First-principles data

PET-OMat-S (machine-learned potential) gives Co4GePd4Si3 in I4mm, #107 a stiffness matrix element C44 of 54.35 GPa, a VRH Poisson's ratio of 0.353, a longitudinal wave velocity of the polycrystalline aggregate of 5.343 km/s, a v_t (polycrystal) of 2.547 km/s and a Debye temperature from elastic wave velocities of 361.5 K.

DFT-PBEsol gives Au5Mg2P2 in P4/mmm, #123 (in the unit cell of Mg2Pd5P2) a calculated E_g of 0.00 eV.